cubic U3Ir3Sb4 [I-43d] by DFT-r2SCAN => plasma frequency 1.19 eV, rms Fermi velocity 1.13 ×10⁵ m/s, resistivity times mean free path 45.7 ×10⁻¹⁶ Ω m², spin polarisation of current -52 %
orthorhombic CsTaMoO6 [Imma] by DFT-r2SCAN => hole mass (along b) 1.4 m_e, hole mass (along c) 2.6 m_e, hole mass (along a) 4.6 m_e
FrBiSe2 [R-3m] by r²SCAN+rVV10 => mean electron effective mass 0.21 electron masses
tetragonal Sc2Pt9Ga [P4/mmm] by DFT-r2SCAN (remark: metallic, and in good metals electrons carry most of the heat) => bulk over shear modulus 2.51, longitudinal sound speed 4.49 km/s, transverse sound speed 2.29 km/s, mean sound speed 2.57 km/s, Debye temperature 307 K, minimum lattice thermal conductivity 0.81 W/(m K)